[r2SCAN meta-GGA] Lu2Mg3O6 (C2/c, no. 15): volume = 11.8 Å3/atom
[HSE06 hybrid DFT] NbCu2Au15In2 (Pm, no. 6): calculated band gap = 0.00 eV
[r2SCAN meta-GGA] Y6IrAl (Pmc2_1, no. 26): E_f = -0.38 eV/atom
[r2SCAN meta-GGA] Pd4B (Fdd2, no. 43): E_f = -0.23 eV/atom